First-principles data

* Mn-Fe-Rh compound Mn6FeRh (space group P4/mmm), (201)-oriented surface: r²SCAN work function 4.57 eV
* Sc5Ge2 (scandium germanide) (space group C2/c), (111)-oriented surface: r²SCAN work function 2.95 eV
* La2InGe2 (space group P4/mbm), (310) surface: r²SCAN+rVV10 work function 3.29 eV
* (103)-oriented Nd5AsSe4 surface (space group Immm): r²SCAN work function 2.62 eV
* Ni2ZnSi2 (space group P-3m1), (01-11) surface, no spin: r²SCAN work function 4.62 eV
* Y-Ni-In compound Y2NiIn8 (space group P4/mmm), (001)-oriented surface, nonmagnetic calculation: r²SCAN work function 4.27 eV
* Mg-Ag compound Mg5Ag3 (space group I4/mcm), (321)-oriented surface: r²SCAN work function 3.84 eV
* LuMoO4 (lutetium molybdenum oxide) (space group C2/c), (010)-oriented surface: r²SCAN work function 4.53 eV
* Nb6AlSn (space group Pm-3), (321) surface: r²SCAN work function 3.91 eV
* (10-10)-oriented beta-diniobium nitride surface: r²SCAN work function 3.25 eV
* Pu2AlSi2 (plutonium aluminum silicide) (space group Immm), (121)-oriented surface: r²SCAN work function 3.36 eV
* La-Pd-In compound La3Pd2In3 (space group P-62m), (10-10)-oriented surface: r²SCAN work function 3.44 eV
* Re2C (space group P63/mmc), (20-23) surface: r²SCAN work function 4.95 eV
* Mn-Ir compound MnIr2 (space group Immm), (101)-oriented surface: r²SCAN work function 4.99 eV
* Fe-Sn compound Fe5Sn (space group P-3m1), (01-11)-oriented surface: r²SCAN+rVV10 work function 4.07 eV
* Na-Ir-In compound NaIrIn5 (space group P4/mmm), (100)-oriented surface: r²SCAN work function 3.95 eV
* (001)-oriented low-temperature Al11Mn4 surface: r²SCAN work function 4.33 eV
* Gd2PtAl6Si4 (gadolinium platinum aluminum silicide) (space group R-3m), (10-17)-oriented surface: r²SCAN work function 3.80 eV
* Nb2FeB2 (niobium iron boride) (space group P4/mbm), (100)-oriented surface: r²SCAN work function 4.33 eV
* HoRh3Ge7 (holmium rhodium germanide) (space group R-3c), (11-26)-oriented surface: r²SCAN+rVV10 work function 4.60 eV
* (201)-oriented ordered Hf0.5Zr2.5Si2 surface (space group P4/m): r²SCAN work function 4.01 eV
* Sc-Ru-Al compound Sc2RuAl3 (space group P63/mmc), (11-20)-oriented surface: r²SCAN work function 3.94 eV
* AsTe (space group Fm-3m), (210) surface: r²SCAN+rVV10 work function 4.44 eV
* La-Co-Hg compound La6CoHg2 (space group Amm2), (010)-oriented surface, nonmagnetic calculation: r²SCAN work function 3.02 eV